DFT results

R3m InGaZnO4 with 25% of the Zn atoms replaced by Ta (3.1×10²¹ cm⁻³), crystal with Ga and Zn in separate layers, periodic array of neutral dopants, at the undoped r2SCAN lattice, site symmetry m, no spin-orbit coupling | HSE06 on r²SCAN geometries (remark: not checked against measurements; another form is close in energy, and other methods may prefer it; the valence band edge is ill-defined) | mean energy of the second-lowest majority-spin Ta d level in the conduction band (above the valence band edge): 5.47 eV | bottom of the second-lowest majority-spin Ta d level in the conduction band (above the valence band edge): 5.22 eV | top of the second-lowest majority-spin Ta d level in the conduction band (above the valence band edge): 5.66 eV | filling of the second-lowest majority-spin Ta d level in the conduction band: 0.0 % | share on Ta of the second-lowest majority-spin Ta d level in the conduction band: 51 %